ruthenium monosilicide (RuSi) (space group Pm-3m), randomly placed F atoms on Ru sites, concentration 12% on the ruthenium sublattice, 6.1 per 100 sites overall
functional: r²SCAN on PBEsol geometries
remark: many defects may have changed form on relaxing
density of states at the Fermi level: 0.22 states/(eV atom)

AlOs (space group Pm-3m), freestanding nanowire (growth direction [110], diameter 0.8 nm), Al₈Os₈ per period, 16 atoms in total
functional: PBEsol + non-self-consistent spin-orbit coupling on rescaled r²SCAN geometries
remark: partly reconstructed from the ideal cut; functionals differ widely on its moments; its moments gain little, and may vanish with more k-points; run without spin, though it may be magnetic
density of states at the Fermi level: 0.754 states/(eV atom)

ScAl₃ (space group Pm-3m), randomly distributed Mo_Sc substitutional defects, Sc-site fraction 48%, overall site fraction 12.0/100
functional: r²SCAN on PBEsol geometries
density of states at the Fermi level: 0.47 states/(eV atom)

NiSi (space group Pnma), randomly distributed Mo_Ni substitutional defects, Ni-site fraction 6%, overall site fraction 3.1/100
functional: DFT-PBEsol
remark: a cell changed shape, which a film might not allow
density of states at the Fermi level: 0.30 states/(eV atom)

Ti (space group P63/mmc), free-standing 0.78 nm diameter [10-10] nanowire, 14 atoms per repeat
functional: RPBE on rescaled r²SCAN geometries
remark: partly reconstructed from the ideal cut; a lower magnetic state may have been missed; functionals differ widely on its moments
density of states at the Fermi level: 2.20 states/(eV atom)

ZrAl₃ (space group I4/mmm), substrate-free layer, 0.71 nm thick, parallel to the (110) plane, D023, 5 atomic planes, Al termination on top and bottom
functional: DFT (r2SCAN)
density of states at the Fermi level: 0.487 states/(eV atom)

Ir (space group Fm-3m), randomly distributed Br_Ir substitutional defects, 5.8 defects per 100 lattice sites
functional: DFT-PBEsol
density of states at the Fermi level: 0.93 states/(eV atom)

WSi₂ (space group I4/mmm), substrate-free layer, 1.14 nm thick, parallel to the (110) plane, 5 atomic planes, ordered array of 5.6 Cl adatoms per nm² on the upper surface
functional: PBEsol + non-self-consistent spin-orbit coupling on rescaled r²SCAN geometries
density of states at the Fermi level (per atom of the conductor): 0.547 states/(eV atom)

Al3Ir (space group P63/mmc), free-standing 0.39 nm thick (0001) film, 3 atomic layers, both faces Al-terminated and cut 1.32 Å above the next Al/Ir layer
functional: PBEsol on rescaled r²SCAN geometries
remark: run without spin, though it may be magnetic
density of states at the Fermi level: 1.95 states/(eV atom)

Ta (space group Im-3m), randomly distributed Ge_Ta substitutional defects, 6.0 defects per 100 lattice sites
functional: r²SCAN on PBEsol geometries
density of states at the Fermi level: 1.0 states/(eV atom)

OsSi (space group Pm-3m), free-standing 2.29 nm thick (110) film, 11 atomic layers
functional: PBEsol + non-self-consistent spin-orbit coupling on rescaled r²SCAN geometries
density of states at the Fermi level: 0.298 states/(eV atom)

Mo (space group Im-3m), randomly distributed Sn_Mo substitutional defects, 12.0 defects per 100 lattice sites
functional: DFT-PBEsol
density of states at the Fermi level: 0.59 states/(eV atom)

Al₃Os₂ (space group I4/mmm), freestanding nanowire (growth direction [110], diameter 1.18 nm), Al₂₁Os₁₄ per period, 35 atoms in total
functional: DFT (r2SCAN)
remark: partly reconstructed from the ideal cut; magnetic here, unlike the bulk, perhaps spuriously; its moments gain little, and may vanish with more k-points
density of states at the Fermi level: 0.339 states/(eV atom)

Co₂Si (space group Pnma), randomly distributed Co_Si substitutional defects, 3.1 per 100 lattice sites, i.e. 9% of the Si sublattice, ferromagnetic initialization
functional: r²SCAN on PBEsol geometries
remark: any ferromagnetism of this host is weak, and may not be real; this functional tends to overestimate metals' moments
density of states at the Fermi level: 0.55 states/(eV atom)

Al3Ni (space group Pnma), randomly placed Al vacancies, 6.2 per 100 lattice sites, or 8% of the Al sites
functional: r²SCAN on PBEsol geometries
remark: the lattice partly rebuilt itself on relaxing; a cell changed shape, which a film might not allow; not fully relaxed
density of states at the Fermi level: 0.28 states/(eV atom)

TiSi₂ (space group Fddd), randomly distributed S_Si substitutional defects, Si-site fraction 9%, overall site fraction 6.2/100
functional: LDA on PBEsol geometries
density of states at the Fermi level: 0.26 states/(eV atom)

NbP (space group I4₁md), substrate-free layer, 1.09 nm thick, parallel to the (112) plane, 10 atomic planes, different top and bottom terminations (top: Nb), ordered array of 3.4 H adatoms per nm² on the upper surface
functional: PBEsol on rescaled r²SCAN geometries
remark: functionals differ widely on its moments
density of states at the Fermi level (per atom of the conductor): 0.469 states/(eV atom)

AlRh (space group Pm-3m), randomly distributed W_Rh substitutional defects, Rh-site fraction 12%, overall site fraction 6.1/100
functional: DFT-PBEsol
density of states at the Fermi level: 0.29 states/(eV atom)

TaSi₂ (space group P6₂22), substrate-free layer, 1.75 nm thick, parallel to the (0001) plane, thickness of 8 atomic planes
functional: PBEsol on rescaled r²SCAN geometries
density of states at the Fermi level: 0.607 states/(eV atom)

Al₃Cu₂ (space group P-3m1), substrate-free layer, 1.84 nm thick, parallel to the (10-10) plane, 16-atomic-layer slab with two Al-terminated surfaces
functional: DFT (r2SCAN)
density of states at the Fermi level: 0.346 states/(eV atom)

Ru (space group P63/mmc), randomly placed Mo atoms on Ru sites, 12.0 per 100 lattice sites
functional: r²SCAN on PBEsol geometries
density of states at the Fermi level: 0.75 states/(eV atom)

ZrN (space group Fm-3m), randomly placed Ru atoms on Zr sites, 12.0 per 100 lattice sites, or 24% of the Zr sites
functional: LDA on PBEsol geometries
density of states at the Fermi level: 0.27 states/(eV atom)

tungsten (W) (space group Im-3m), randomly placed Br atoms on W sites, defect-to-lattice-site ratio 3.0:100
functional: LDA on PBEsol geometries
density of states at the Fermi level: 0.44 states/(eV atom)

PdSi (space group Pnma), freestanding nanowire (growth direction [100], diameter 0.45 nm), Pd₃Si₃ per period, 6 atoms in total
functional: DFT (r2SCAN)
remark: partly reconstructed from the ideal cut
density of states at the Fermi level (broadened, with the Fermi level inside its gap): 0.0011 states/(eV atom)

NbSi₂ (space group P6₂22), freestanding nanowire (growth direction [2-1-10], diameter 1.08 nm), Nb₁₀Si₂₀ per period, 30 atoms in total
functional: PBEsol + non-self-consistent spin-orbit coupling on rescaled r²SCAN geometries
remark: partly reconstructed from the ideal cut; functionals differ widely on its moments; its moments gain little, and may vanish with more k-points
density of states at the Fermi level: 0.492 states/(eV atom)

TiN (space group Fm-3m), randomly placed Cu atoms on Ti sites, 2.9 per 100 lattice sites, or 6% of the Ti sites
functional: r²SCAN on PBEsol geometries
density of states at the Fermi level: 0.37 states/(eV atom)

NbAs (space group I41md), free-standing 0.68 nm thick (112) film, 6 atomic layers, unlike faces with the top one Nb-terminated, with 3.2 Cl atoms/nm² adsorbed in an ordered layer on the top face
functional: RPBE on rescaled r²SCAN geometries
remark: functionals differ widely on its moments
density of states at the Fermi level (per atom of the conductor): 0.481 states/(eV atom)

CuAl2 (space group I4/mcm), randomly placed Nb atoms on Al sites, 2.9 per 100 lattice sites, or 4% of the Al sites
functional: r²SCAN on PBEsol geometries
remark: many defects may have changed form on relaxing
density of states at the Fermi level: 0.32 states/(eV atom)

Al₂Pt (space group Fm-3m), freestanding nanowire (growth direction [100], diameter 0.58 nm), Al₆Pt₃ per period, 9 atoms in total
functional: RPBE on rescaled r²SCAN geometries
density of states at the Fermi level (broadened, with the Fermi level inside its gap): 0.0069 states/(eV atom)

HfAl₃ (space group I4/mmm), substrate-free layer, 2.88 nm thick, parallel to the (001) plane, D0₂₂ phase, N = 13 layers, double-sided Al termination
functional: RPBE on rescaled r²SCAN geometries
density of states at the Fermi level: 0.364 states/(eV atom)

Al₂Au (space group Fm-3m), freestanding nanowire (growth direction [110], diameter 1.07 nm), Al₁₄Au₇ per period, 21 atoms in total
functional: PBEsol + non-self-consistent spin-orbit coupling on rescaled r²SCAN geometries
remark: partly reconstructed from the ideal cut
density of states at the Fermi level: 0.425 states/(eV atom)

Al2Sc (space group Fd-3m), free-standing 2.4 nm thick (111) film, 21 atomic layers, both faces Al-terminated and cut 1.64 Å above the next Sc layer
functional: RPBE on rescaled r²SCAN geometries
density of states at the Fermi level: 0.632 states/(eV atom)